Simulation summary

[DFT (r2SCAN)] Na2AgTlF6 (R3), In substituting for Tl (In_Tl), 1 of 4 replaced: lattice parameter a = 5.809 angstrom, c = 15.23 angstrom, mean dopant-site bond length (CN = 6) = 2.091 angstrom, relative change in volume per atom = -0.709 %
[PBEsol+DMFT] L12 Mn3Ge (Pm-3m), Re substituting for Mn (Re_Mn), 1 of 24 replaced: largest paramagnetic-state d-shell local moment at long times = 3.058 μB, highest instantaneous on-site magnetic moment of the d electrons = 3.341 μB
[WC] B2 PdCu (remark: doubtful: the average over energy may be far from the value at the Fermi level itself, and can even change the other way): average DOS within approximately ±0.4 eV of the Fermi level = 1.128 states/eV per atom
[hybrid DFT (HSE06)] ScNb2B4 (Immm) (remark: doubtful: it includes the strain energy of another functional's geometry): ΔEf = -0.92 eV per atom